According to r²SCAN on HSE06 geometries, the V_N–Hf_Si complex in beta-trisilicon tetranitride (P63/m, hexagonal) (charge 0, spin 1/2, on the N site with 3 Si at a mean 1.73 Å, about Cs symmetry, nucleus: N with 3 Si at 1.73 to 1.74 Å, 5.29 Å from the atom with the most spin, mean of 2 alike) (remark: in a test radical the isotropic part was over 25% off the all-electron value) has a ¹⁴N isotropic hyperfine coupling constant of 1.82 MHz and a ¹⁴N dipolar HFCC A_dip (A∥ = A_iso + 2A_dip) of 0.18 MHz. At the PBEsol on HSE06 geometries level, the S_N–Fe_Ga complex in wurtzite gallium mononitride (P63mc, hexagonal) (charge +1, spin 5/2, about C3v symmetry, nucleus: N with 4 Ga at 1.96 to 1.98 Å, 2.79 Å from the atom with the most spin) shows a ¹⁴N isotropic hyperfine coupling constant of 2.05 MHz, a ¹⁴N dipolar HFCC A_dip (A∥ = A_iso + 2A_dip) of 0.41 MHz, a quadrupolar coupling constant CQ for nitrogen-14 of 0.13 MHz and a local spin population from Voronoi analysis of 0.033 electrons. At the r²SCAN on HSE06 geometries level, Sb_N in wurtzite aluminium nitride (P63mc, hexagonal) (charge -1, spin 1/2, about Cs symmetry, nucleus: N with 4 Al at 1.86 to 1.92 Å, 1.92 Å from the atom with the most spin, mean of 2 alike) (remark: in a test radical the isotropic part was over 25% off the all-electron value) shows a ¹⁴N isotropic hyperfine coupling constant of 38.1 MHz and a ¹⁴N dipolar HFCC A_dip (A∥ = A_iso + 2A_dip) of 2.20 MHz. At the HSE level, the O_N–O_N complex in hexagonal boron nitride (at the measured lattice, charge +1, spin 1/2, about Cs symmetry, nucleus: N with 3 B at 1.45 Å, 3.88 Å from the atom with the most spin, mean of 2 alike) shows a ¹⁴N isotropic hyperfine coupling constant of 0.78 MHz, a ¹⁴N dipolar HFCC A_dip (A∥ = A_iso + 2A_dip) of 0.18 MHz, a quadrupolar coupling constant CQ for nitrogen-14 of -0.05 MHz, a local spin population from Voronoi analysis of 0.003 electrons and an integrated p spin density inside the atomic PAW sphere of 0.001 electrons. At the PBEsol on HSE06 geometries level, Al on Si's site next to O on N's site in Si2N2O (Cmc21) (charge -1, spin 1/2, about C1 symmetry, nucleus: N with 3 Si at 1.72 to 1.75 Å, 1.75 Å from the atom with the most spin) (remark: this charge is never the stable one) shows a ¹⁴N isotropic hyperfine coupling constant of 27.3 MHz, a ¹⁴N dipolar HFCC A_dip (A∥ = A_iso + 2A_dip) of 2.73 MHz, a quadrupolar coupling constant CQ for nitrogen-14 of -2.06 MHz and a local spin population from Voronoi analysis of 0.063 electrons. At the HSE level, the N_O–F_O complex in orthorhombic HfO2 (hafnium(IV) oxide) (Pca21, orthorhombic) (charge -1, spin 1/2, on the O site with 3 Hf at a mean 2.10 Å and the O site with 4 Hf at a mean 2.18 Å, about C1 symmetry, nucleus: N with 4 Hf at 2.09 to 2.20 Å, part of the defect, 4.64 Å from the atom with the most spin) (remark: this charge is never the stable one; the electron may be partly the host's own) shows a ¹⁴N isotropic hyperfine coupling constant of -0.03 MHz, a ¹⁴N dipolar HFCC A_dip (A∥ = A_iso + 2A_dip) of 0.03 MHz, a quadrupolar coupling constant CQ for nitrogen-14 of 0.68 MHz, an EFG asymmetry parameter η of 0.51 and a local spin population from Voronoi analysis of 0.000 electrons. According to r²SCAN on HSE06 geometries, Cl on C's site next to N on C's site in 4H-SiC (P63mc) (4H polytype, charge +1, spin 1/2, on the hexagonal site of C and the hexagonal site of C, about C1 symmetry, nucleus: N with 3 Si at 1.75 to 1.78 Å, part of the defect, 5.06 Å from the atom with the most spin) (remark: in a test radical the isotropic part was over 25% off the all-electron value) has a ¹⁴N isotropic hyperfine coupling constant of 0.37 MHz and a ¹⁴N dipolar HFCC A_dip (A∥ = A_iso + 2A_dip) of 0.05 MHz.